Simulation summary

formula & space group & case & method & remark & result \\
\hline
clean GaN(10-10) surface & - & ordered monolayer of the thiol C11H25NS (R-SH → RS* + H*, R = 11-aminoundecyl, H* on a surface anion), 3.04 molecules per nm², 1 per cell & BEEF-vdW on rev-vdW-DF2 geometries & not checked against measurements & average reaction energy per adsorbate (uncoated surface and gas as reference, negative = favourable) -3.24 eV \\
c-silicon & - & Ni$_{i}$–Se$_{Si}$ complex, charge +2, atom: Si with 3 Si at 2.35 Å and 1 Se at 2.49 Å, 2.5 Å from the defect & HSE06 ΔSCF on r2SCAN geometries & such values missed their lab check; one k-point can split like atoms by about 0.3 eV; the frozen core may make Si's shifts 10 to 20% too large; less sure, as charge may have moved towards the hole & change in silicon 2p binding energy from its perfect-crystal value 1.44 eV \\
In-Ga-Zn oxide (amorphous, 2:1:3 metal atomic ratio) & - & Zn atom (bonded to 5 O at 2.00 to 2.25 Å), defect-free, quenched sample 6 & r2SCAN with semicore states & such values missed their lab check; a learned potential made the glass & ⁶⁷Zn NQCC (C_Q) 18.9 MHz \\
aqueous [Bi(C2O4)(OH)(H2O)3] & - & pentagonal pyramidal, singlet, ligand bound by 2 carboxyl O; ligand, in any protonation state: oxalate & ωB97M-V/SMD//B3LYP-D4 with no outer waters & - & smallest Bi–O_carboxyl WBI 0.34; largest bismuth–carboxyl oxygen Wiberg bond order 0.35; Wiberg index for the bismuth–hydroxide bond 0.71; min. Bi–O(aqua) Wiberg bond order (WBO) 0.15; greatest Bi–O$_{w}$ Wiberg index among the water ligands 0.20 \\
gaseous SeOBr & - & name: bromooxoselenium & binary-encounter-Bethe (BEB) theory on Hartree-Fock orbitals with an ωB97M-V threshold & this method missed its lab check & maximum total ionisation cross section by electron impact 8.47 Å² \\
three-pulse thermal ALD process for MoSi$_{2}$ with MoO$_{2}$Cl$_{2}$ first, Si$_{2}$Cl$_{6}$ second and H$_{2}$ third on Si-terminated tetragonal MoSi$_{2}$(112) & - & doses: 10 Pa for 2 s then 100 Pa for 10 s then 100 Pa for 10 s, with 5 s purges & a mean-field microkinetic model on RPBE//rev-vdW-DF2 (worse than guessing on published processes) & this model missed its lab check; some by-products' volatility is assumed; saturation is unsure, as dense layers rebuild the surface; no growth of MoSi2, with solid SiO2 favoured; that may be false, as this functional puts deposition too far uphill & net growth per cycle (GPC) of Mo at 200 °C 0.00 atoms/nm²; net growth per cycle (GPC) of Si at 200 °C 0.00 atoms/nm²; net growth per cycle (GPC) of Mo at 400 °C 0.00 atoms/nm²; net growth per cycle (GPC) of Si at 400 °C -0.010 atoms/nm² \\
ordered Ga$_{0.5}$Al$_{0.5}$Sb & P-4m2, No. 115 & Mn$_{Ga}$, an ordered alloy, in the growth that favours it most, with chemical potentials relative to the elements of -0.43 eV for Mn and -0.24 eV for Ga & r2SCAN+rVV10 with HSE06 band edges & the defect may not keep this charge in a larger cell; not checked against measurements & E$_{form}$ at the VBM (q = -2) 3.26 eV \\
iPrOH adsorbed on bare monoclinic HfO2(001) & - & coverage 0.95 per nm², intact & HSE06-D3//r2SCAN+rVV10 & the surface is metastable, as it has a lower form; at best metastable, as a reacted form is lower in r2SCAN+rVV10; a bond of the surface opens & adsorption energy (negative if bound) -2.40 eV \\
(Ge2O)≡Sb in place of (Ge2O)≡Ge• near the Al$_{2}$O$_{3}$/Ge(001) interface & - & 0.8 Å into the Ge from interface 1, the upper (001) face of Ge against Al2O3 & HISS & one site in one model; one charge is only metastable; the same calculation in HSE06 missed its lab check & Fermi energy relative to the Ge VBM at which charge states -1 and -2 are equally stable 0.98 eV \\
bare Rh(111) & - & W atom (bonded to O and 4 Cl, and to 2 Rh of the surface) of intact adsorbed WOCl4, coverage 1.01 per nm² & r2SCAN ΔSCF on r2SCAN+rVV10 geometries & not checked against measurements; partly dissociated, with a bond stretched by over 18%; at best metastable, as a reacted form is lower; less sure for a transition metal in a compound & work-function-corrected W 4f7/2 binding-energy shift (φ of the adsorbate-free surface added) relative to W coordinated by O and 4 Cl in the free WOCl$_{4}$ molecule -4.67 eV; initial-state part of the W 4f7/2 shift (relative to W bonded to O and 4 Cl in gaseous WOCl4, after adding the adsorbate-free surface's work function) -1.45 eV; final-state (screening) part of the W 4f7/2 shift (relative to W bonded to O and 4 Cl in gaseous WOCl4, after adding the adsorbate-free surface's work function) -3.22 eV \\
antimony-doped c-SrTiO$_{3}$ (Pm-3m) (Sb on 12.5% of Ti sites, 2.1×10²¹ Sb atoms per cm³) & - & periodic array of neutral dopants, at the undoped r2SCAN lattice, no spin-orbit coupling & HSE06 on r2SCAN geometries & not checked against measurements; forms that distort the whole host were lower & E$_{v}$(doped) − E$_{v}$(undoped) for the lowest sublevel of the split edge -0.375 eV; lowest-sublevel spectral weight of the split valence band edge E$_{v}$ 31 %; shift of the second-lowest VBM sublevel (doped − undoped) -0.144 eV; spectral weight (SW) of the second lowest of the levels split from the top of the valence band 69 % \\
dissociation of MoO(HCl)(NH$_{2}$)Cl$_{3}$* into MoO(NH$_{2}$)Cl$_{3}$* and HCl* on Mo/N-terminated β-Mo$_{2}$N(001) & - & - & optB88-vdW//rev-vdW-DF2 & this method puts whole depositions too far uphill & energy change of the surface reaction, each species adsorbed on its own -2.00 eV \\
p(2×2)-O/Ir(111) (0.25 ML, fcc hollow) & - & Cl atom (in Cl4Mo; bonded to Mo, and to Ir of the surface; Cl-Mo 2.81 Å, Cl-surface Ir 2.40 Å) of reacted MoCl5 (split into Cl4Mo (on Ir and O) and Cl (on Ir)), coverage 0.98 per nm² & r2SCAN on r2SCAN+rVV10 geometries & other products may be lower & Cl Bader charge (ground state) -0.42 e; Bader charge of Cl with the core hole (hole charge included) 0.03 e; Bader electrons gained by the adsorbate upon core-hole creation (overestimates the charge transfer) 0.71 \\
O/W(211) (single adatom) & - & - & transition-state theory on RPBE with PBEsol's prefactor & the same calculation in r2SCAN+rVV10 missed its lab check on barriers & hopping rate per path in the second easiest direction at 25 °C 5.1e-17 s⁻¹; hopping rate per path in the second easiest direction at 100 °C 3.6e-11 s⁻¹; hopping rate per path in the second easiest direction at 250 °C 0.00017 s⁻¹; hopping rate per path in the second easiest direction at 400 °C 0.88 s⁻¹ \\
N$_{2}$ interstitial in amorphous Ga$_{2}$O$_{3}$ & - & mean over sites beside voids & HSE06 (relaxed in HSE06) & a learned potential made the glass; not checked against measurements; a lower hop is often missed; one hop doesn't show how mobile it is & barrier height of the easiest single hop of N$_{2}$ to a new site, charge state 0 2.92 eV \\
clean (111) surface of aluminum & - & O atom (in CO; bonded to C) of the adsorbed product of the step W(CO)6 → W(CO)5* + CO*, coverage 0.91 per nm² & r2SCAN on r2SCAN+rVV10 geometries & the product may have lower forms & O Bader charge (ground state) -1.10 e; Bader charge of O with the core hole (hole charge included) -0.72 e; Bader electrons gained by the adsorbate upon core-hole creation (overestimates the charge transfer) 1.14 \\
bilayer of α-In$_{2}$Se$_{3}$-type In$_{2}$S$_{3}$, top layer fourfold side down and bottom layer fourfold side up, sliding from AcBbA BcCaB to AcBbA CaAbC stacking & - & at -2% biaxial strain, sites lettered from the bottom, anions in capitals & optB86b-vdW & not checked against measurements; a layer's own planes slip at some shifts, so it may keep its form only by symmetry & shear domain wall energy (Frenkel-Kontorova model) 0.625 eV/nm; tensile domain wall energy (Frenkel-Kontorova model) 1.175 eV/nm; tensile domain-wall width w from the Frenkel-Kontorova (FK) model 6.83 nm \\
F on N's site with added H near the interface of Al2O3 on GaN(0001) & - & 4.7 Å into the GaN from interface 1, the Ga face, (0001), of GaN against Al2O3 & r2SCAN & one site in one model; its depth differs with its charge; the same calculation in HSE06 missed its lab check & +3/+1 CTL relative to the GaN VBM 0.77 eV \\
rock-salt AlN co-doped with 4.17 at.% B and 4.17 at.% Gd (cation basis) & - & stress-free, one quasi-random Al44B2Gd2N48 cell & r2SCAN+rVV10 & - & average Bader charge of Al 2.54 e; average Bader charge of Gd 1.89 e; average Bader charge of B 2.26 e; average Bader charge of N -2.50 e \\
3-layer stack of α-In2Se3-type Ga2Se3 (fourfold side down) in AbBcA BaAcB AbBcA stacking & - & sites lettered from the bottom, anions in capitals & LDA & not checked against measurements; rough, as the gap is nearly or fully closed & difference in mean electrostatic potential at the atomic sites (layer 2 minus layer 1, counted from the bottom) -564.3 mV; difference in mean electrostatic potential at the atomic sites (layer 3 minus layer 2, counted from the bottom) -487.0 mV \\
zinc-blende GaAs & F-43m & O on As's site next to Se on As's site, charge +1, spin 1/2, about Cs symmetry, nucleus: As with 4 Ga at 2.45 to 2.46 Å, 6.22 Å from the atom with the most spin, mean of 2 alike & DD-PBE0 on HSE06 geometries & this charge is never the stable one; rough, as it's sensitive to the k-mesh & C$_{Q}$(⁷⁵As) -7.20 MHz \\
surface reaction Al(C$_{2}$H$_{5}$)$_{3}$(a) → Al(C$_{2}$H$_{5}$)$_{2}$(a) + C$_{2}$H$_{5}$(a) on Al-terminated RuAl(100) with F preadsorbed at 11.2 atoms nm⁻² & - & 1.07 nm² cell & RPBE//rev-vdW-DF2 & the layer rearranges into a higher form than its reference, and a lower one may exist; it may split as it lands & reaction barrier measured from the adsorbed reactant 0.04 eV \\
amorphous In-Ga-Zn oxide (In:Ga:Zn = 2:2:1) & - & O atom (neighbours Ga at 1.86 Å (which has 4 O), In at 2.10 Å (5 O), In at 2.13 Å (6 O)), defect-free, quenched sample 5, 1 eV broadening, energy scale calibrated to ZnO's measured peak & LAK with a full core hole on r2SCAN geometries & such values missed their lab check; a learned potential made the glass & oxygen K-edge photoabsorption onset (defined by σ reaching 0.25 Mb) 531.68 eV; absorption-weighted mean photon energy ⟨E⟩ at the O K edge from 528 to 548 eV 538.70 eV; position of the 1st of 4 absorption peaks at the O K edge 533.5 eV; E$_{peak}$ (O K-edge XAS, 2nd of 4 peaks) 534.8 eV; photon energy at the 3rd of 4 O K-edge absorption maxima 538.0 eV; position of the 4th of 4 absorption peaks at the O K edge 544.8 eV \\
SiO$_{2}$(101) (α-cristobalite, 4.9 single silanols/nm²) & - & band of the O-H stretch of hydrogen-bonded OH bonded to Si (one mode per cell) at the reacting site after the step O-HfCl3* + H2S → O-HfCl2(SH)* + HCl (earlier: HfCl4 binds at O-H and loses Cl as HCl), 1.6 nm² cell & rev-vdW-DF2 & not checked against measurements; the product may have lower forms & out-of-plane IR intensity per cell 230 km/mol \\
the aqueous cleavage of the Sn-O bond of Sn(OH)3-OSn(OH)3 (a cluster model of SnO2) by HF2⁻ & - & 4 further explicit waters, etchant at 1 mol/L, a path on which the metal first binds the new group & PBE0-D3(BJ)/SMD//B3LYP-D4 & this method missed its lab check; includes the metal's uptake of water; the metal may hold too few waters; forms with a further bridge, which can be much lower, were left out & Gibbs free energy of the product complex relative to the separated reactants at 25 °C -119.2 kJ/mol \\
reaction NiCp2(g) + 25 O3(g) → Ni(s) + 10 CO2(g) + 25 O2(g) + 5 H2O(g) & - & - & ωB97M-V with measured sublimation enthalpies & this method missed its lab check & reaction enthalpy ΔH at T = 298 K -102.96 eV \\
amorphous Si$_{3}$N$_{4}$ with F and NH surface densities of 4.3 and 4.3 nm⁻², respectively & - & etch step (*N)2(*NH)SiF + HF(g) + NH3(g) → (*N)2SiF2···*NH2 + NH3(g) (HF adding across the Si-N back bond (to *NH), with NH3 as the proton's relay), at the Si that starts bonded to F at 1.59, N at 1.69, N at 1.80 and N at 1.84 Å, 1.16 nm² cell & transition-state theory on rev-vdW-DF2//r2SCAN+rVV10 & r2SCAN+rVV10 missed its lab check on barriers; its edge-sharing tetrahedra may be unusually reactive; one patch of a glass that a learned potential made; one site of one small amorphous model; other bonds change too; the surface is metastable, as it has a lower form & log₁₀ of the surface reaction rate constant k (s⁻¹) from the adsorbed state at 25 °C 3.6; log₁₀ of the surface reaction rate constant k (s⁻¹) from the adsorbed state at 250 °C 7.4; log₁₀ of the surface reaction rate constant k (s⁻¹) from the adsorbed state at 600 °C 9.4 \\
Ge dangling bond with O_3 back-bonding and an added H, near the GeO$_{2}$-on-Ge(110) interface & - & 2.0 Å into the amorphous GeO2 from interface 2 & HISS & one site in one model; a lower structure may be missing; not checked against measurements & defect passivation energy with chemical potentials set by H$_{2}$ molecules (Fermi energy at Ge midgap, negative if exothermic) -1.33 eV \\
gaseous GeHMe2 & - & name: hydridodimethylgermanium & binary-encounter-Bethe (BEB) theory on G0W0 levels//ωB97X-D3(BJ) & this method missed its lab check & maximum total ionisation cross section by electron impact 10.9 Å² \\
aqueous reaction between the HF$_{2}$⁻ anion and SiH(OH)$_{2}$-H that breaks the Si–H bond & - & 3 further explicit waters, etchant at 1 mol/L, associative path & r2SCAN-D4/SMD//B3LYP-D4 & this method missed its lab check & Gibbs free energy of association of the separated reactants into the reactant complex at 25 °C 0.7 kJ/mol; Gibbs energy of activation Δ‡G for TS1 measured from the isolated reactants (formation of the Si-F bond, 25 °C) 37.4 kJ/mol; Gibbs free energy of the intermediate (adduct) relative to the separated reactants at 25 °C 18.1 kJ/mol; Gibbs free energy ΔG at 25 °C of the second transition state, in which the Si–H bond breaks and hydrogen is transferred, referenced to infinitely separated reactants 33.8 kJ/mol; Gibbs free energy of the product complex relative to the separated reactants at 25 °C -100.3 kJ/mol \\
ordered Hf$_{0.5}$Zr$_{0.5}$O$_{2}$ & Pc, No. 7 & Cr$_{Hf}$, polar orthorhombic phase, Hf and Zr in alternate (001) planes, charge +1, spin 1/2, about C1 symmetry, nucleus: O with 1 Cr at 1.94 Å, 2 Zr at 2.17 to 2.30 Å and 1 Hf at 2.41 Å, 1.94 Å from the atom with the most spin & HSE06 & may be spin-contaminated & smallest-magnitude principal value of the ¹⁷O hyperfine tensor 3.35 MHz; ¹⁷O HFC principal value A$_{ii}$ (second largest in magnitude) -9.05 MHz; oxygen-17 hyperfine interaction tensor eigenvalue farthest from zero 15.0 MHz; core-polarization contribution to the ¹⁷O isotropic hyperfine coupling constant -2.02 MHz \\
vacuum-separated HfO$_{2}$ (-111) slab containing 6 cation layers and constructed from the monoclinic structure (space group P21/c) & - & with 2 H2O taken up on each face, doped with 1 Al for Hf and 1 interstitial H per 44 Å² cell, dopants in the second cation layer & r2SCAN+rVV10 & not checked against measurements; sensitive to the arrangement of H; the k-mesh can miss a band edge & IP (surface near the dopants) 6.41 eV; IP (far surface) 6.54 eV; electron affinity (E$_{vac}$ − E$_{C}$), near-dopant face 1.79 eV; electron affinity χ on the far side of the film 1.92 eV; calculated band gap (counting any surface states) 4.6 eV \\